tetragonal Hf$_{2}$TiFe$_{3}$ in P4/mmm by r2SCAN meta-GGA (remark: metallic, and in good metals electrons carry most of the heat) => ratio of bulk to shear moduli (K/G) 1.72, longitudinal elastic wave velocity (v$_{l}$) 4.98 km s⁻¹, transverse acoustic velocity 2.85 km s⁻¹, Debye sound velocity v$_{D}$ 3.17 km s⁻¹, Debye temperature θ$_{D}$ 387 K, lower limit of lattice thermal conductivity 1.0 W m-1 K-1
La6Al2ON in Fm-3m by r2SCAN+rVV10 (remark: metallic, and in good metals electrons carry most of the heat) => ratio of bulk to shear moduli (K/G) 1.61, longitudinal elastic wave velocity (v$_{l}$) 4.70 km s⁻¹, transverse acoustic velocity 2.74 km s⁻¹, Debye sound velocity v$_{D}$ 3.04 km s⁻¹, Debye temperature θ$_{D}$ 307 K, lower limit of lattice thermal conductivity 0.65 W m-1 K-1
Ca3Co4Ga4 in I-43m by r2SCAN meta-GGA (remark: metallic, and in good metals electrons carry most of the heat) => ratio of bulk to shear moduli (K/G) 1.85, longitudinal elastic wave velocity (v$_{l}$) 4.95 km s⁻¹, transverse acoustic velocity 2.78 km s⁻¹, Debye sound velocity v$_{D}$ 3.09 km s⁻¹, Debye temperature θ$_{D}$ 350 K, lower limit of lattice thermal conductivity 0.84 W m-1 K-1
triclinic TaMo$_{4}$Se$_{10}$ in P1 by r2SCAN+rVV10 (remark: metallic, and in good metals electrons carry most of the heat) => ratio of bulk to shear moduli (K/G) 1.52, longitudinal elastic wave velocity (v$_{l}$) 3.67 km s⁻¹, transverse acoustic velocity 2.17 km s⁻¹, Debye sound velocity v$_{D}$ 2.41 km s⁻¹, Debye temperature θ$_{D}$ 261 K, lower limit of lattice thermal conductivity 0.59 W m-1 K-1
tetragonal Nb$_{3}$PdCu in I4mm by r2SCAN meta-GGA (remark: metallic, and in good metals electrons carry most of the heat) => ratio of bulk to shear moduli (K/G) 2.79, longitudinal elastic wave velocity (v$_{l}$) 5.42 km s⁻¹, transverse acoustic velocity 2.67 km s⁻¹, Debye sound velocity v$_{D}$ 3.00 km s⁻¹, Debye temperature θ$_{D}$ 353 K, lower limit of lattice thermal conductivity 0.94 W m-1 K-1
triclinic Ag$_{6}$SeSF$_{2}$ in P1 by r2SCAN meta-GGA => ratio of bulk to shear moduli (K/G) 6.10, longitudinal elastic wave velocity (v$_{l}$) 2.81 km s⁻¹, transverse acoustic velocity 1.03 km s⁻¹, Debye sound velocity v$_{D}$ 1.17 km s⁻¹, Debye temperature θ$_{D}$ 131 K, lower limit of lattice thermal conductivity 0.39 W m-1 K-1
tetragonal CaZrNi$_{2}$ in P4/mmm by r2SCAN meta-GGA (remark: metallic, and in good metals electrons carry most of the heat) => ratio of bulk to shear moduli (K/G) 2.14, longitudinal elastic wave velocity (v$_{l}$) 4.78 km s⁻¹, transverse acoustic velocity 2.57 km s⁻¹, Debye sound velocity v$_{D}$ 2.86 km s⁻¹, Debye temperature θ$_{D}$ 324 K, lower limit of lattice thermal conductivity 0.79 W m-1 K-1
tetragonal Ca$_{4}$LaPd$_{5}$ in P4/mmm by r2SCAN meta-GGA (remark: metallic, and in good metals electrons carry most of the heat) => ratio of bulk to shear moduli (K/G) 2.53, longitudinal elastic wave velocity (v$_{l}$) 3.87 km s⁻¹, transverse acoustic velocity 1.97 km s⁻¹, Debye sound velocity v$_{D}$ 2.21 km s⁻¹, Debye temperature θ$_{D}$ 234 K, lower limit of lattice thermal conductivity 0.55 W m-1 K-1
NaMgCoH6 in F-43m by r2SCAN meta-GGA => ratio of bulk to shear moduli (K/G) 1.44, longitudinal elastic wave velocity (v$_{l}$) 6.50 km s⁻¹, transverse acoustic velocity 3.90 km s⁻¹, Debye sound velocity v$_{D}$ 4.32 km s⁻¹, Debye temperature θ$_{D}$ 647 K, lower limit of lattice thermal conductivity 2.0 W m-1 K-1
cubic ordered Zr$_{0.5}$Ti$_{0.5}$Co in Fm-3m by r2SCAN meta-GGA (remark: metallic, and in good metals electrons carry most of the heat) => ratio of bulk to shear moduli (K/G) 2.03, longitudinal elastic wave velocity (v$_{l}$) 5.75 km s⁻¹, transverse acoustic velocity 3.13 km s⁻¹, Debye sound velocity v$_{D}$ 3.50 km s⁻¹, Debye temperature θ$_{D}$ 422 K, lower limit of lattice thermal conductivity 1.1 W m-1 K-1
tetragonal ordered Hf$_{0.5}$Zr$_{0.5}$Co$_{2}$B$_{2}$ in P4/mmm by r2SCAN meta-GGA (remark: metallic, and in good metals electrons carry most of the heat) => ratio of bulk to shear moduli (K/G) 1.44, longitudinal elastic wave velocity (v$_{l}$) 7.35 km s⁻¹, transverse acoustic velocity 4.42 km s⁻¹, Debye sound velocity v$_{D}$ 4.89 km s⁻¹, Debye temperature θ$_{D}$ 673 K, lower limit of lattice thermal conductivity 1.9 W m-1 K-1
monoclinic Zr$_{2}$IrPd in P2$_{1}$/m by r2SCAN meta-GGA (remark: metallic, and in good metals electrons carry most of the heat) => ratio of bulk to shear moduli (K/G) 4.14, longitudinal elastic wave velocity (v$_{l}$) 4.52 km s⁻¹, transverse acoustic velocity 1.93 km s⁻¹, Debye sound velocity v$_{D}$ 2.18 km s⁻¹, Debye temperature θ$_{D}$ 245 K, lower limit of lattice thermal conductivity 0.66 W m-1 K-1
C6H6BrN5 in P21 by r2SCAN+rVV10 => ratio of bulk to shear moduli (K/G) 2.85, longitudinal elastic wave velocity (v$_{l}$) 3.59 km s⁻¹, transverse acoustic velocity 1.76 km s⁻¹, Debye sound velocity v$_{D}$ 1.97 km s⁻¹, Debye temperature θ$_{D}$ 264 K, lower limit of lattice thermal conductivity 0.80 W m-1 K-1
BaMg4GeSi2 in P4/mmm by r2SCAN meta-GGA (remark: metallic, and in good metals electrons carry most of the heat) => ratio of bulk to shear moduli (K/G) 1.16, longitudinal elastic wave velocity (v$_{l}$) 5.97 km s⁻¹, transverse acoustic velocity 3.78 km s⁻¹, Debye sound velocity v$_{D}$ 4.16 km s⁻¹, Debye temperature θ$_{D}$ 436 K, lower limit of lattice thermal conductivity 0.93 W m-1 K-1
tetragonal LaAgAuSi$_{2}$ in I-4m2 by r2SCAN meta-GGA (remark: metallic, and in good metals electrons carry most of the heat) => ratio of bulk to shear moduli (K/G) 1.83, longitudinal elastic wave velocity (v$_{l}$) 4.71 km s⁻¹, transverse acoustic velocity 2.65 km s⁻¹, Debye sound velocity v$_{D}$ 2.95 km s⁻¹, Debye temperature θ$_{D}$ 325 K, lower limit of lattice thermal conductivity 0.77 W m-1 K-1
orthorhombic Cu$_{2}$ZnO$_{3}$ in Pmmn by r2SCAN meta-GGA => ratio of bulk to shear moduli (K/G) 2.28, longitudinal elastic wave velocity (v$_{l}$) 5.08 km s⁻¹, transverse acoustic velocity 2.67 km s⁻¹, Debye sound velocity v$_{D}$ 2.99 km s⁻¹, Debye temperature θ$_{D}$ 410 K, lower limit of lattice thermal conductivity 1.2 W m-1 K-1
hexagonal CaRh$_{3}$GaGe in P-6m2 by r2SCAN meta-GGA (remark: metallic, and in good metals electrons carry most of the heat) => ratio of bulk to shear moduli (K/G) 1.96, longitudinal elastic wave velocity (v$_{l}$) 5.54 km s⁻¹, transverse acoustic velocity 3.05 km s⁻¹, Debye sound velocity v$_{D}$ 3.40 km s⁻¹, Debye temperature θ$_{D}$ 393 K, lower limit of lattice thermal conductivity 0.98 W m-1 K-1
titanite-type CaAlSiO$_{4}$F by r2SCAN meta-GGA => ratio of bulk to shear moduli (K/G) 1.69, longitudinal elastic wave velocity (v$_{l}$) 8.54 km s⁻¹, transverse acoustic velocity 4.91 km s⁻¹, Debye sound velocity v$_{D}$ 5.45 km s⁻¹, Debye temperature θ$_{D}$ 735 K, lower limit of lattice thermal conductivity 2.1 W m-1 K-1
SrCaMg2Sn2 in P-3m1 by r2SCAN meta-GGA (remark: metallic, and in good metals electrons carry most of the heat) => ratio of bulk to shear moduli (K/G) 1.29, longitudinal elastic wave velocity (v$_{l}$) 4.40 km s⁻¹, transverse acoustic velocity 2.72 km s⁻¹, Debye sound velocity v$_{D}$ 3.00 km s⁻¹, Debye temperature θ$_{D}$ 293 K, lower limit of lattice thermal conductivity 0.59 W m-1 K-1
triclinic BaCu$_{2}$SiSeS$_{3}$ in P1 by r2SCAN meta-GGA => ratio of bulk to shear moduli (K/G) 2.41, longitudinal elastic wave velocity (v$_{l}$) 3.89 km s⁻¹, transverse acoustic velocity 2.01 km s⁻¹, Debye sound velocity v$_{D}$ 2.25 km s⁻¹, Debye temperature θ$_{D}$ 236 K, lower limit of lattice thermal conductivity 0.55 W m-1 K-1
tetragonal La$_{2}$RuRh$_{3}$P$_{4}$ in P-4m2 by r2SCAN meta-GGA (remark: metallic, and in good metals electrons carry most of the heat) => ratio of bulk to shear moduli (K/G) 1.91, longitudinal elastic wave velocity (v$_{l}$) 5.86 km s⁻¹, transverse acoustic velocity 3.25 km s⁻¹, Debye sound velocity v$_{D}$ 3.62 km s⁻¹, Debye temperature θ$_{D}$ 420 K, lower limit of lattice thermal conductivity 1.0 W m-1 K-1
BaGa2Se4 in Cccm by r2SCAN+rVV10 => ratio of bulk to shear moduli (K/G) 1.75, longitudinal elastic wave velocity (v$_{l}$) 3.40 km s⁻¹, transverse acoustic velocity 1.94 km s⁻¹, Debye sound velocity v$_{D}$ 2.15 km s⁻¹, Debye temperature θ$_{D}$ 210 K, lower limit of lattice thermal conductivity 0.43 W m-1 K-1
SrTaO3 in Pnma by r2SCAN meta-GGA (remark: metallic, and in good metals electrons carry most of the heat) => ratio of bulk to shear moduli (K/G) 2.43, longitudinal elastic wave velocity (v$_{l}$) 5.91 km s⁻¹, transverse acoustic velocity 3.05 km s⁻¹, Debye sound velocity v$_{D}$ 3.42 km s⁻¹, Debye temperature θ$_{D}$ 432 K, lower limit of lattice thermal conductivity 1.2 W m-1 K-1
monoclinic CuIn$_{2}$F$_{8}$ in C2/m by r2SCAN meta-GGA => ratio of bulk to shear moduli (K/G) 2.51, longitudinal elastic wave velocity (v$_{l}$) 4.63 km s⁻¹, transverse acoustic velocity 2.36 km s⁻¹, Debye sound velocity v$_{D}$ 2.65 km s⁻¹, Debye temperature θ$_{D}$ 339 K, lower limit of lattice thermal conductivity 0.96 W m-1 K-1